{"compound": "KTlHg2Sb2", "space_group": "P-3m1", "method": "DFT-HSE06", "ΔHf [eV atom⁻¹]": -0.21}
{"compound": "Cd3Hg3S2Te4", "space_group": "P3m1", "method": "PET-OMat-S (machine-learned potential)", "ΔHf [eV atom⁻¹]": -0.30}
{"compound": "Pb4SnSe2Te3", "space_group": "R-3m", "method": "PET-OMat-S (machine-learned potential)", "ΔHf [eV atom⁻¹]": -0.44}
{"compound": "C10H6Br2AuI4N2", "space_group": "P-1", "method": "DFT-r2SCAN", "remark": "doubtful: it includes the strain energy of another functional's geometry", "ΔHf [eV atom⁻¹]": 0.01}
{"compound": "Bi2Sb2Se3Te3", "space_group": "P2/m", "method": "r2SCAN+D4", "remark": "doubtful: it includes the strain energy of another functional's geometry", "ΔHf [eV atom⁻¹]": -0.26}
{"compound": "In2O6BrCl", "space_group": "R3m", "method": "MACE-MPA-0 (machine-learned potential)", "ΔHf [eV atom⁻¹]": -0.38}
{"compound": "Hg3STe2", "space_group": "Imm2", "method": "DFT-PBEsol", "ΔHf [eV atom⁻¹]": -0.14}
{"compound": "NbNi4", "space_group": "I4/m", "method": "DFT-PBEsol", "ΔHf [eV atom⁻¹]": -0.23}
{"compound": "Ca2LaNaSe4", "space_group": "Cmmm", "method": "PET-OMAD-S (machine-learned potential)", "ΔHf [eV atom⁻¹]": -1.83}
{"compound": "CsGeSb", "space_group": "P63mc", "method": "DFT-r2SCAN", "ΔHf [eV atom⁻¹]": -0.31}
{"compound": "Sc5Al", "space_group": "P-62m", "method": "OFR2", "ΔHf [eV atom⁻¹]": -0.11}
{"compound": "Au5Al", "space_group": "Pmmn", "method": "DFT-HSE06", "ΔHf [eV atom⁻¹]": -0.18}
{"compound": "Cu6PNbS8", "space_group": "P-4m2", "method": "DFT-HSE06", "ΔHf [eV atom⁻¹]": -0.51}
{"compound": "MnCo6Ga6", "space_group": "Immm", "method": "DFT-PBEsol", "ΔHf [eV atom⁻¹]": -0.17}
{"compound": "MgVH6", "space_group": "R-3m", "method": "GAM", "remark": "doubtful: it includes the strain energy of another functional's geometry", "ΔHf [eV atom⁻¹]": 0.61}
{"compound": "SnTe", "space_group": "I4/mmm", "method": "SCAN", "remark": "doubtful: it includes the strain energy of another functional's geometry", "ΔHf [eV atom⁻¹]": -0.15, "measured": "SnTe (Fm-3m): formation enthalpy = -61.3 kJ/mol (298 K)"}
{"compound": "Ce2S2Te", "space_group": "I4/mmm", "method": "MACE-MPA-0 (machine-learned potential)", "ΔHf [eV atom⁻¹]": -1.64}
{"compound": "AgScSe2", "space_group": "P3m1", "method": "RPA@r2SCAN", "ΔHf [eV atom⁻¹]": -1.23}
{"compound": "Rb2SeI6", "space_group": "Fm-3m", "method": "DFT-r2SCAN", "ΔHf [eV atom⁻¹]": -0.94}
{"compound": "Ba6Re2N6O", "space_group": "R-3", "method": "DFT (LDA)", "remark": "doubtful: it includes the strain energy of another functional's geometry", "ΔHf [eV atom⁻¹]": -1.18}
{"compound": "CaCd2O3", "space_group": "Cmmm", "method": "DFT-PBEsol", "ΔHf [eV atom⁻¹]": -1.43}
{"compound": "EuPt", "space_group": "Cmcm", "method": "PET-OMat-S (machine-learned potential)", "ΔHf [eV atom⁻¹]": -0.97}
{"compound": "YGaBr6", "space_group": "Fm-3m", "method": "DFT-HSE06", "remark": "doubtful: it includes the strain energy of another functional's geometry", "ΔHf [eV atom⁻¹]": -1.32}
{"compound": "NbIrCu4", "space_group": "F-43m", "method": "MS1", "ΔHf [eV atom⁻¹]": -0.15}